When an O atom (bonded to 1 In, 2 Ga and 1 Zn; 2.71 Å from the defect) at an O vacancy holding one H (charge -1; as H on metal; the missing O was bonded to 1 In, 1 Ga and 1 Zn; nearest metals In at 1.7 Å, Ga at 1.8 Å, Zn at 2.1 Å, Zn at 2.8 Å and Ga at 3.1 Å) in a-InGaZnO4 (cooling rate 3 K/ps) is calculated with r2SCAN (remark: not checked against measurements; a learned potential made the glass; metals trap two of the electrons, and in HSE06 such forms are almost never as stable as charge +1; without the cell's charged background, about 0.2 eV higher per unit of positive charge; with the core hole its sign may differ), the O 1s binding energy shift in the initial-state approximation, relative to the O mean in the pristine film is 0.25 eV and the O 1s binding energy shift without final-state effects, relative to the same atom in the absence of the defect is -0.04 eV. When B on Si's site next to N on O's site in α-quartz SiO2 in P3221 (charge -1, spin 1/2, about C1 symmetry, nucleus: O with 2 Si at 1.60 to 1.63 Å, 2.73 Å from the atom with the most spin, the higher in isotropic coupling's size of 2 such) is calculated with DD-PBE0 on HSE06 geometries, the ¹⁷O isotropic hyperfine coupling constant is -6.31 MHz, the oxygen-17 anisotropic hyperfine constant b, defined by A∥ = a + 2b is -4.61 MHz, the ¹⁷O quadrupole coupling constant is -5.44 MHz and the local spin population from Voronoi analysis is 0.024 electrons. We ran ωB97M-V//ωB97X-D3(BJ) on gaseous CoBr(CO)2⁺ (quartet, cation of: bromodicarbonylcobalt) and found that its electronic energy difference E(doublet) − E(quartet) is 0.45 eV. When Re2P in Pnma, no. 62 (DFT-r2SCAN optimised structure, b0 < a0 < c0) is calculated with r2SCAN+SOC, the ballistic conductance per unit area across the (111) plane is 0.529 ×10¹⁵ S/m². When Ce-doped t-HfO2 (P42/nmc, 6.25% Ce on cation sites) (εxx = εyy = +2% referred to the polar phase's (001) plane, this phase's own lowest-energy orientation, one SQS realization, Hf30Ce2O64) is calculated with r2SCAN+rVV10 (remark: the tetragonal cell is distorted, and is tetragonal only on average), the average transverse effective charge Z*T of Ce is 5.40 e, the average transverse effective charge Z*T of Hf is 5.08 e and the average transverse effective charge Z*T of O is -2.55 e. When HCl adsorbed on bare Au(111) (coverage 0.86 per nm², intact) is calculated with r2SCAN+rVV10 (remark: the real surface's reconstruction is left out), the net Bader charge of the adsorbate is -0.02 e and the adsorbate-induced work-function shift, Δφ is 0.13 eV. When wurtzite GaN with Gd on 8.33% of the cation sites ((0001) film at +2% biaxial strain, one quasi-random Ga44Gd4N48 cell, uniform polarization reversal through the layered hexagonal structure) is calculated with PBEsol, the half the switched polarization along c is 118.9 μC cm⁻². We ran HSE06 on a regular N atom near the interface of nitrided SiO2 on the polar faces of 4H-SiC (1.1 Å into the amorphous SiO2 from interface 1, the Si face, (0001), of 4H-SiC against nitrided SiO2, total charge +1, reaction: H in a bond of the channel → H on the interface's N) (remark: one path at one site in one model; the products have a lower arrangement; not checked against measurements) and found that its reverse reaction barrier is 1.28 eV and its ΔE = E_final − E_initial is -0.85 eV. We ran transition-state theory on HSE06-D3(BJ)//r2SCAN+rVV10 on the reaction SiCl4(g) → SiCl3* + Cl* (dissociative adsorption; the two halves go to the two atoms of one dimer) at whichever two nearby dimer atoms give the lowest path (bare Si and bare Si) on clean Si(001)-2×1 (2.36 nm² cell) (remark: r2SCAN+rVV10 missed its lab check on barriers) and found that its log10 of the reaction rate per free site in s⁻¹ from the gas at 1 Torr and 400 °C is 3.3, its log10 of the reaction rate per free site in s⁻¹ from the gas at 1 Torr and 600 °C is 3.0, its log10 of the reaction rate per free site in s⁻¹ from the gas at 1 Torr and 800 °C is 2.8, its log10 of the reaction rate per free site in s⁻¹ from the gas at 1 Torr and 1000 °C is 2.7, its log10 of the rate constant in s⁻¹ from the adsorbed state at 400 °C is 9.8 and its log10 of the rate constant in s⁻¹ from the adsorbed state at 600 °C is 10.3. We ran transition-state theory on ωB97M-V//r2SCAN+rVV10 on the reaction O-H* + Hf(NMe2)4 → O-Hf(NMe2)3* + HNMe2 (Hf(NMe2)4 = tetrakis(dimethylamido)hafnium) at a full inhibitor layer of (dimethylamino)trimethylsilane (bound by SiMe3(NMe2) + H* → SiC3H9* + C2H7N; 3.9 per nm²), less one molecule per cell, on a-Ta2O5 slab with 4.7 surface OH per nm² (1.27 nm² slab cell, gas phase at 10 Pa) (remark: not checked against measurements; an unconfirmed saddle; one patch of a glass that a learned potential made; the slab has a lower form; with estimated vibrations) and found that its Arrhenius Ea of the reaction from the adsorbed state at 250 °C is 0.17 eV, its log10 of the surface reaction rate constant relative to the adsorbed state, k in s⁻¹, T = 250 °C is 8.1, its log10(k_−1/s⁻¹) for the reverse step at 250 °C is 9.3 and its decadic logarithm of the reaction probability per incident molecule at 250 °C is -5.7. We ran r2SCAN ΔSCF on r2SCAN+rVV10 geometries on a C atom (bonded to 3 H and C; one of 3 alike) of intact adsorbed GaEt3 on bare (100) face of TiN (at a coverage of 0.86/nm²) (remark: its lab check passed, but had no case like this; the hole is probably overscreened in this small cell) and found that its C 1s BE (vs. EF, one-point calibration to experiment) is 285.77 eV. We ran r2SCAN on r2SCAN+rVV10 geometries on a surface Al atom (bonded to 5 O, and to O of the adsorbate; 0.9 Å below the adsorbate-free surface's top heavy atom) beside the adsorbed product of the step OH* + MeSO3H → O3SMe* + H2O on hydroxylated α-Al2O3(0001), with 15.3 bridging OH per nm² (coverage 0.73 per nm²) (remark: the product may have lower forms) and found that its ground-state partial charge on Al from Bader analysis is 2.51 e and its Bader charge of Al with the core hole (hole charge included) is 2.99 e. We ran transition-state theory on rev-vdW-DF2//r2SCAN+rVV10 on MoCl5 adsorbed on a full inhibitor layer of ethanethiol (bound by EtSH → C2H5S* + ½ H2; 6.1 per nm²), less one molecule per cell, on clean (110) surface of tungsten (1.48 nm² slab cell, gas phase at 10 Pa) (remark: not checked against measurements; the inhibitors move aside, over an unknown barrier; with estimated vibrations) and found that its log10 of the fractional coverage of physisorbed or chemisorbed intact molecules in equilibrium with the gas at 400 °C, not counting reactions is 0.0. When one Au atom on free-standing monolayer 1H-WS2 with one S vacancy in the upper face (at the transition state for passing through) is calculated with r2SCAN+rVV10, the z (mid-plane of the sheet = 0) is -0.19 Å, the Bader effective charge of Au, positive for electron loss is -0.42 e, the Hirshfeld magnetic moment of Au is 0.05 μB, the total magnetic moment is 1 μB, the nearest-neighbour Au–S distance is 2.41 Å and the nearest-neighbour Au–W distance is 2.44 Å. We ran r2SCAN+SOC + Boltzmann transport on Al2Y in Fd-3m (remark: the same calculation in r2SCAN missed its lab check) and found that its EMFP at 295 K (ρλ product / phonon-limited resistivity) is 6.20 nm and its λe (current-weighted, T = 295 K) is 7.67 nm. When an O atom (bonded to 1 In and 3 Ga; 3.73 Å from the defect) at interstitial H (charge -1; as a hydroxyl; nearest metals Ga at 2.4 Å, Ga at 2.5 Å, Ga at 2.5 Å, Ga at 2.8 Å and In at 2.9 Å) in amorphous indium-gallium oxide (1:1 In:Ga) is calculated with r2SCAN (remark: not checked against measurements; a learned potential made the glass; it may ionize in a larger cell; metals trap two of the electrons, and in HSE06 such forms are almost never as stable as charge +1; includes a lasting rearrangement of the glass; without the cell's charged background, about 0.2 eV higher per unit of positive charge; with the core hole its sign may differ), the O 1s binding energy shift in the initial-state approximation, relative to the O mean in the pristine film is 0.03 eV and the O 1s binding energy shift without final-state effects, relative to the same atom in the absence of the defect is 0.02 eV. When a Zn atom (bonded to 4 O at 1.94 to 1.98 Å) in amorphous In-Ga-Zn oxide (In:Ga:Zn = 5:1:3) (defect-free, quenched sample 4) is calculated with r2SCAN with semicore states (remark: such values missed their lab check; a learned potential made the glass), the nuclear quadrupole coupling constant C_Q of ⁶⁷Zn is 17.4 MHz. When a two-atom system of uncharged K and Au in free space (lowest-energy spin-unrestricted solution found) is calculated with scalar-relativistic r2SCAN, the ⟨S²⟩(R = 1.3 Å) is 0.00, the ⟨S²⟩(R = 1.4 Å) is 0.00, the ⟨S²⟩(R = 1.5 Å) is 0.00, the ⟨S²⟩(R = 1.6 Å) is 0.00, the ⟨S²⟩(R = 1.8 Å) is 0.00 and the ⟨S²⟩(R = 2 Å) is 0.00. When the gas-phase dissociation Te(iPr)F⁺ → TeF + iPr⁺ is calculated with ωB97M-V//ωB97X-D3(BJ) (remark: not checked against measurements), the E_diss at 0 K is 1.17 eV. We ran harmonic transition-state theory on RPBE//rev-vdW-DF2 on the H2O + F → HF + OH reaction with all species adsorbed on Mo(111) and found that its log10 of the backward rate constant in site⁻¹ s⁻¹ at 300 °C and unit coverages is 11.2. We ran r2SCAN on one absorbed water molecule (undissociated or split into a hydroxyl pair) in an amorphous oxide with cation ratio In:Ga:Zn = 2:1:1 (at a site beside a void where it rests at charge 0 as a whole molecule, with O bonded to Zn at 2.11 Å) (remark: a learned potential made the glass; not checked against measurements, and a related check on crystals missed; one site in one model) and found that its E(2 OH) − E(intact molecule) is 0.07 eV. We ran r2SCAN on an O atom (bonded to 2 In and 1 Ga; to 3 In and 1 Ga without the defect; 2.18 Å from the defect) at an O vacancy (charge +2; the missing O was bonded to 1 In, 1 Ga and 1 Zn; nearest metals Ga at 1.9 Å, In at 2.1 Å, Zn at 2.3 Å, Zn at 3.2 Å and Zn at 3.3 Å) in amorphous In-Ga-Zn-O (In:Ga:Zn = 1:1:4) (remark: not checked against measurements; a learned potential made the glass; includes a lasting rearrangement of the glass; without the cell's charged background, about 0.2 eV higher per unit of positive charge; with the core hole its sign may differ) and found that its O 1s binding energy shift in the initial-state approximation, relative to the O mean in the pristine film is 0.66 eV and its O 1s binding energy shift without final-state effects, relative to the same atom in the absence of the defect is 0.55 eV. We ran HSE06 on F-decorated O vacancy near the interface of amorphous SiO2 on amorphous InGaZnO4 (interface model 2) (d_int = 1.2 Å (in a-InGaZnO4, from interface #1)) (remark: one site in one model; not checked against measurements) and found that its energy released on binding a free F atom, with the defect in charge state +1 both before and after is 5.88 eV. When the reaction CF3CH=CF2(g) → CF3CCF2(g) + H(g) (parent molecule: 1,1,3,3,3-pentafluoropropene) is calculated with CCSD(T)//ωB97X-D3(BJ) (remark: not checked against measurements), the BDE at 0 K is 5.07 eV. We ran PBEsol on tetragonal (P42/nmc) HfO2 with La on 3.12% of the cation sites, Gd on 3.12% of the cation sites and compensating vacancies on 1.56% of the O sites (stress-free, one quasi-random Hf30LaGdO63 cell) (remark: not checked against measurements; the tetragonal cell is distorted, and is tetragonal only on average) and found that its direction-averaged optical permittivity is 5.12. We ran transition-state theory with Eckart tunneling on r2SCAN-D4//ωB97X-D3(BJ) on the protolytic elimination of CH4 from In(CH3)3 + HCl to form In(CH3)2Cl in the gas phase (remark: the same calculation in ωB97M-V missed its lab check on rates) and found that its decadic logarithm of the reaction rate constant in cm³ per molecule per second at 100 °C in the high-pressure limit is -12.4, its decadic logarithm of the reaction rate constant in cm³ per molecule per second at 200 °C in the high-pressure limit is -12.6, its decadic logarithm of the reaction rate constant in cm³ per molecule per second at 300 °C in the high-pressure limit is -12.7 and its decadic logarithm of the reaction rate constant in cm³ per molecule per second at 400 °C in the high-pressure limit is -12.8. We ran HSE06 ΔSCF on r2SCAN+rVV10 geometries on a surface O atom (bonded to 3 Hf, and to Zr of the adsorbate; 1.2 Å below the adsorbate-free surface's top heavy atom) beside reacted ZrCl4 (split into Cl3Zr (on Hf and O) and Cl (on Hf)) on hydroxylated (-111) face of monoclinic-phase HfO2 bearing 2.3 terminal and 2.3 bridging OH groups per square nanometer (at a coverage of 0.76/nm²) (remark: its lab check passed, but had no case like this; other products may be lower) and found that its EB(O 1s) (adsorbate-free surface E_vac = 0, calibrated to one experimental line) is 535.00 eV and its O 1s relative binding energy (substrate line set to zero) is -0.20 eV. When atomic oxygen adsorbed on IrAl(110) exposing both Al and Ir atoms is calculated with r2SCAN+rVV10//rev-vdW-DF2 (remark: the same calculation in rev-vdW-DF2 missed its lab check), the formation energy w.r.t. H2O(g) + H2(g) is -0.36 eV. We ran PBEsol ΔSCF on r2SCAN+rVV10 geometries on a C atom (in C6H18N3Si; bonded to 3 H and N; one of 6 alike) of reacted SiH(NMe2)3 (split into C6H18N3Si (on Al and Ni) and H (on Ni)) on bare (110) face of NiAl (at a coverage of 1.08/nm²) (remark: not checked against measurements; other products may be lower; the hole is probably overscreened in this small cell) and found that its shift in carbon 1s binding energy from that of carbon bonded to 3 H and N in tris(dimethylamino)silane vapour, on adding the work function of the surface without the adsorbate is -0.48 eV. When an O atom (bonded to 1 In and 3 Zn; 3.44 Å from the defect) at an O vacancy holding one H (charge +1; as H on metal; the missing O was bonded to 1 In and 3 Zn; nearest metals Zn at 1.9 Å, Zn at 2.0 Å, In at 2.3 Å, Zn at 2.4 Å and Zn at 3.1 Å) in amorphous In-Zn oxide (In:Zn = 1:3) is calculated with HSE06 on r2SCAN geometries (remark: such values missed their lab check; a learned potential made the glass), the nuclear quadrupole coupling constant C_Q of ¹⁷O is 1.58 MHz. We ran HSE06 on O_As-Va_Ga in GaAs (charge 0, spin 1, about Cs symmetry, nucleus: O with 3 Ga at 2.00 Å, part of the defect, 4.43 Å from the atom with the most spin) and found that its ¹⁷O isotropic hyperfine coupling constant is 0.19 MHz, its oxygen-17 anisotropic hyperfine constant b, defined by A∥ = a + 2b is 0.10 MHz, its ¹⁷O quadrupole coupling constant is 7.56 MHz, its η is 0.02, its local spin population from Voronoi analysis is 0.003 electrons and its Np↑ − Np↓ in the atom's PAW sphere is 0.002 electrons. We ran r2SCAN+rVV10 on the initially clean wurtzite ZnO(10-10) surface after adsorption of 1.5 H atoms per nm² (cell area 1.34 nm²) and found that its E_VBM − E_vac of the slab is -6.05 eV and its conduction band minimum of the slab relative to vacuum is -4.73 eV.